DFT results

According to DFT (r2SCAN), a Zn atom (with a share of the trapped electrons; neighbours O at 1.92 and 1.95 Å; nearest metal Ga at 2.40 Å; 4.44 Å from the defect) at an O vacancy holding one H (charge -1; as H on metal; the missing O was bonded to 2 Ga and 2 Zn; nearest metals Zn at 2.0 Å, Ga at 2.0 Å, Zn at 2.0 Å, Ga at 2.4 Å and Zn at 3.3 Å) in amorphous-phase InGaZnO4 (remark: a learned potential made the glass; metals trap two of the electrons, and in HSE06 such forms are almost never as stable as charge +1) has a Δn_s in the atomic sphere relative to the same atom without the defect of 0.10.